Simulation summary

## Na$_{2}$CaSe$_{2}$ [P$\bar{3}$m1, No. 164]
r²SCAN+rVV10 results
net magnetic moment μ: 0.0 μ_B/atom

## ZnIn2Te2Se2 [C2]
DFT-HSE06 results
computed E$_{gap}$: 1.5 eV

## LaCo$_{2}$Si$_{3}$ [Cmcm, No. 63]
DFT-r2SCAN results
volume per atom: 15 Å³ per atom

## Si$_{3}$As$_{4}$S$_{12}$ [P23, No. 195]
DFT-HSE06 results
computed direct gap E$_{g}$^dir: 1.57 eV